Computed values

binary-encounter-Bethe (BEB) theory on Hartree-Fock orbitals with an ωB97M-V threshold gives gaseous InCl2(Me-amd) (name: dichloro(N,N'-dimethylacetamidinato)indium) (remark: not checked against measurements) a Maxwellian EII rate coefficient at kT_e = 2 eV of 5.2e-16 m³/s, a Maxwellian EII rate coefficient at kT_e = 3 eV of 4.1e-15 m³/s, a Maxwellian EII rate coefficient at kT_e = 5 eV of 2.8e-14 m³/s and a Maxwellian EII rate coefficient at kT_e = 10 eV of 1.5e-13 m³/s.

binary-encounter-Bethe (BEB) theory on Hartree-Fock orbitals with an ωB97M-V threshold gives gaseous CoI3 (name: cobalt triiodide) (remark: not checked against measurements; Hartree-Fock's electronic state may differ from DFT's) a Maxwellian EII rate coefficient at kT_e = 2 eV of 7.6e-16 m³/s, a Maxwellian EII rate coefficient at kT_e = 3 eV of 5.8e-15 m³/s, a Maxwellian EII rate coefficient at kT_e = 5 eV of 3.4e-14 m³/s and a Maxwellian EII rate coefficient at kT_e = 10 eV of 1.5e-13 m³/s.

binary-encounter-Bethe (BEB) theory on Hartree-Fock orbitals with an ωB97M-V threshold gives gaseous N2 (name: nitrogen) (remark: not checked against measurements; its ionization threshold is unsure) a Maxwellian EII rate coefficient at kT_e = 2 eV of 5.5e-18 m³/s, a Maxwellian EII rate coefficient at kT_e = 3 eV of 1.1e-16 m³/s, a Maxwellian EII rate coefficient at kT_e = 5 eV of 1.4e-15 m³/s and a Maxwellian EII rate coefficient at kT_e = 10 eV of 1.2e-14 m³/s.

binary-encounter-Bethe (BEB) theory on Hartree-Fock orbitals with an ωB97M-V threshold predicts that gaseous Al(SiH3)2 (name: bis(silyl)aluminium) (remark: not checked against measurements) has a Maxwellian EII rate coefficient at kT_e = 2 eV of 1.1e-15 m³/s, a Maxwellian EII rate coefficient at kT_e = 3 eV of 6.1e-15 m³/s, a Maxwellian EII rate coefficient at kT_e = 5 eV of 3e-14 m³/s and a Maxwellian EII rate coefficient at kT_e = 10 eV of 1.2e-13 m³/s.

binary-encounter-Bethe (BEB) theory on Hartree-Fock orbitals with an ωB97M-V threshold gives gaseous SiH2(NH2) (name: amidodihydridosilicon) (remark: not checked against measurements) a Maxwellian EII rate coefficient at kT_e = 2 eV of 4.8e-16 m³/s, a Maxwellian EII rate coefficient at kT_e = 3 eV of 2.6e-15 m³/s, a Maxwellian EII rate coefficient at kT_e = 5 eV of 1.3e-14 m³/s and a Maxwellian EII rate coefficient at kT_e = 10 eV of 5.5e-14 m³/s.

binary-encounter-Bethe (BEB) theory on Hartree-Fock orbitals with an ωB97M-V threshold predicts that gaseous ZnEt(nPr) (name: ethyl(propyl)zinc) (remark: not checked against measurements) has a Maxwellian EII rate coefficient at kT_e = 2 eV of 4.5e-16 m³/s, a Maxwellian EII rate coefficient at kT_e = 3 eV of 3.4e-15 m³/s, a Maxwellian EII rate coefficient at kT_e = 5 eV of 2.2e-14 m³/s and a Maxwellian EII rate coefficient at kT_e = 10 eV of 1.1e-13 m³/s.

binary-encounter-Bethe (BEB) theory on Hartree-Fock orbitals with an ωB97M-V threshold gives gaseous As(OH)3 (name: trihydroxyarsine) (remark: not checked against measurements) a Maxwellian EII rate coefficient at kT_e = 2 eV of 9.5e-17 m³/s, a Maxwellian EII rate coefficient at kT_e = 3 eV of 9.4e-16 m³/s, a Maxwellian EII rate coefficient at kT_e = 5 eV of 7.4e-15 m³/s and a Maxwellian EII rate coefficient at kT_e = 10 eV of 4.5e-14 m³/s.

binary-encounter-Bethe (BEB) theory on Hartree-Fock orbitals with an ωB97M-V threshold predicts that gaseous MoCl5(NMe3) (name: pentachloro(trimethylamine)molybdenum) (remark: not checked against measurements; its ionization threshold is unsure; Hartree-Fock's electronic state may differ from DFT's) has a Maxwellian EII rate coefficient at kT_e = 2 eV of 6.6e-16 m³/s, a Maxwellian EII rate coefficient at kT_e = 3 eV of 5.4e-15 m³/s, a Maxwellian EII rate coefficient at kT_e = 5 eV of 3.7e-14 m³/s and a Maxwellian EII rate coefficient at kT_e = 10 eV of 2e-13 m³/s.